First-principles data

formula; theory; remark; hole barrier [eV]
rutile IrO2 (100)/cubic PoO2 (110) interface; r²SCAN+rVV10 with HSE06 band edges; this method failed a lab check: a barrier's change between two metals on one substrate; 1.85
Al2O3/largely disordered IrLu interface, with 2 interfacial O atoms per nm²; r²SCAN with HSE06 band edges; "a learned potential made the glass; doubtful"; 4.666
largely disordered AgPb on amorphous HfO2 with 4.5 O/nm² between them; r²SCAN with HSE06 band edges; "a learned potential made the glass; doubtful"; 3.081
W on amorphous HfSiO4; r²SCAN with HSE06 band edges; "a learned potential made the glass; doubtful"; 4.489
SiO2/CaTa interface; r²SCAN with HSE06 band edges; "a learned potential made the glass; doubtful"; 6.272
Al2O3/HfPd interface; r²SCAN with HSE06 band edges; "a learned potential made the glass; doubtful"; 4.559
Al2O3/TcY interface; r²SCAN with HSE06 band edges; "a learned potential made the glass; doubtful"; 4.997
crystalline Pt3Ti on amorphous ZrO2 with 7 O/nm² between them; r²SCAN with HSE06 band edges; "a learned potential made the glass; doubtful"; 2.564
crystalline BeCr on amorphous Al2O3 with 2 O/nm² between them; r²SCAN with HSE06 band edges; "a learned potential made the glass; doubtful"; 4.288
HfO2/crystalline V3HfN4 interface, with 4.5 interfacial O atoms per nm²; r²SCAN with HSE06 band edges; "a learned potential made the glass; doubtful"; 3.025
GaN covered by Lu0.7Sn0.3O1.65; r²SCAN with hybrid band edges; a learned potential made the glass; 1.14
HfO2/crystalline HfTiN2 interface; r²SCAN with HSE06 band edges; "a learned potential made the glass; doubtful"; 4.367
ZrO2/crystalline NbTaC2 interface; r²SCAN with HSE06 band edges; "a learned potential made the glass; doubtful"; 3.847
Nb on amorphous ZrO2; r²SCAN with HSE06 band edges; "a learned potential made the glass; doubtful"; 4.017
CrSi3 on amorphous ZrO2; r²SCAN with HSE06 band edges; "a learned potential made the glass; doubtful"; 4.06
GaN covered by Hf0.6Ta0.4O2.2; r²SCAN with hybrid band edges; a learned potential made the glass; 1.181